Formula & Space group & System & Theory & Remark & Result \\
\hline
AgLaOSe & No. 129 & (100)-oriented surface, 8.2 Å slab & DFT (PBEsol) & - & electron affinity 2.7 eV \\
Rh$_{3}$S$_{8}$ & No. 148 & neutral S$_\text{i}$, Rh-rich limit, 33-atom supercell & BEEF-vdW & doubtful: it includes the strain energy of another functional's geometry & formation energy 3.9 eV \\